Computed values

DFT (r2SCAN) predicts that an In atom (bonded to 6 O; 2.97 Å from the defect) at interstitial H (charge -1; as H on metal; nearest metals Ga at 1.6 Å, Zn at 1.8 Å, Ga at 2.9 Å, In at 3.0 Å and Ga at 3.2 Å) in a-InGaZnO<sub>4</sub> (remark: such values missed their lab check, which had only other elements; a learned potential made the glass; usually not the lowest form at this charge) has a quadrupole coupling constant C_Q of ¹¹⁵In of 106 MHz and a quadrupole asymmetry parameter η of 0.10.